{"compound": "tetragonal SiS2", "method": "WC", "B0 [GPa]": 28}
{"compound": "Ta2Te3", "space_group": "C2/m", "system": "sheet, 1 layer", "method": "SevenNet-0 (machine-learned potential)", "remark": "doubtful: it includes the strain energy of another functional's geometry", "E_f [eV per atom]": -0.40}
{"compound": "Mg7Sc", "space_group": "Fm-3m", "system": "Y substituting for Sc, 1 in 8", "method": "DFT-r2SCAN", "substitution energy E_sub [eV]": 0.07}
{"compound": "POF", "space_group": "P21", "system": "neutral F vacancy, 36-atom cell, from the pure elements", "method": "DFT (LDA)", "remark": "doubtful: it includes the strain energy of another functional's geometry", "defect formation enthalpy ΔHf [eV]": 4.80}
{"compound": "TaV5W6 (001)", "space_group": "Immm", "system": "13.0 Å film", "method": "DFT-HSE06", "remark": "doubtful: it includes the strain energy of another functional's geometry", "γ_surf [J m⁻²]": 3.36}
{"compound": "CsKPdH2 (110)", "space_group": "I4mm", "system": "9.0 Å film", "method": "HSEsol", "IP [eV]": 3.38}
{"compound": "Ta2Nb3Ru (010)", "space_group": "Cmmm", "system": "20.4 Å film", "method": "SevenNet-0 (machine-learned potential)", "γ_surf [J m⁻²]": 2.15}
{"compound": "Sc2Rh5B2Si", "space_group": "P4/mbm", "system": "Sb substituting for Si (Sb_Si), 1 in 4", "method": "DFT-r2SCAN", "substitution energy E_sub [eV]": 1.05}
{"compound": "SnGe8Si3", "space_group": "Cm", "system": "neutral antisite Ge on the Si sublattice (Ge_Si) (next to 3 Ge and 1 Si), 24-atom cell, from the pure elements", "method": "DFT-r2SCAN", "defect formation enthalpy ΔHf [eV]": -0.02}
{"compound": "weberite-type Na2NiGaF7", "system": "Zn substituting for Na (Zn_Na) (site 1 of 2), 1 in 8", "method": "DFT-PBEsol", "remark": "not the ground state", "substitution energy E_sub [eV]": 3.43}
{"compound": "SrCa8Sb6", "space_group": "R-3", "system": "Sn substituting for Sb (Sn_Sb), 1 in 12", "method": "DFT-HSE06", "computed largest gap near EF [eV]": 0.667, "computed HOMO-LUMO energy gap ΔEHL [eV]": 0.000}
{"compound": "HfTaS2Se2", "space_group": "P3m1", "system": "Te substituting for S (Te_S) (next to 3 Hf), 1 in 8", "method": "HSE06+D3(BJ)", "remark": "doubtful: it includes the strain energy of another functional's geometry", "substitution energy E_sub [eV]": 1.74}
{"compound": "ScTiSi", "space_group": "P4/nmm", "method": "PBEsol+DMFT", "largest long-lived d-shell local moment in the paramagnetic state [μ_B]": 0.275, "maximum equal-time d-shell moment [μ_B]": 1.657, "quasiparticle mass renormalisation": 1.195}
{"compound": "CaCuIn4", "space_group": "P2_1/m", "system": "neutral Cu vacancy (V_Cu), 24-atom cell", "method": "DFT-r2SCAN", "density of states N(E) averaged over approximately EF ± 0.4 eV [states/eV per atom]": 0.314}
{"compound": "In2BiTe (001)", "space_group": "Cmcm", "system": "9.2 Å film", "method": "DFT-r2SCAN", "E_vac − EF [eV]": 4.30}
{"compound": "ordered InP0.25As0.25Sb0.5", "space_group": "I-42m", "system": "neutral Sb vacancy (V_Sb), 32-atom cell, from the pure elements", "method": "DFT-HSE06", "remark": "doubtful", "defect formation enthalpy ΔHf [eV]": 2.78}
{"compound": "IrAg2Zn8", "space_group": "Immm", "system": "(001) surface, 17.0 Å film", "method": "DFT-HSE06", "computed energy band gap [eV]": 0.00}
{"compound": "EuIn4", "system": "slab model of the (110) surface, about 9 Å thick, with Sn for the outermost In", "method": "DFT-HSE06", "degree of spin polarisation around EF [%]": 1.69, "maximum atom-resolved spin moment [μ_B]": 7.021}
{"compound": "LaScVAsO8", "space_group": "I-4m2", "method": "DFT-HSE06", "computed energy band gap [eV]": 4.89}
{"compound": "ordered Cd0.2Zn0.8S0.2Se0.8 (100)", "space_group": "I-4m2", "system": "4.0 Å film", "method": "DFT-PBEsol", "IP [eV]": 5.57}
{"compound": "Zr8In2C3N3", "space_group": "P-3m1", "system": "neutral antisite Zr on the In sublattice (Zr_In), 48-atom cell", "method": "MS-PBEl", "density of states N(E) averaged over approximately EF ± 0.4 eV [states/eV per atom]": 0.344}
{"compound": "IrAsTe (001)", "space_group": "P2_13", "system": "12.3 Å film", "method": "r²SCAN+rVV10", "computed energy band gap [eV]": 0.47}
{"compound": "Rh5AgIn4 (101)", "space_group": "P4/mmm", "system": "9.4 Å film", "method": "DFT-HSE06", "computed energy band gap [eV]": 0.00}
{"compound": "K2NbRuO6", "space_group": "Fm-3m", "system": "S substituting for O (S_O), 1 in 24", "method": "DFT-r2SCAN", "doped-site bond distance d_avg, averaged over the 2 nearest neighbours [angstrom]": 2.213, "relative variation of the volume per atom [%]": 4.425}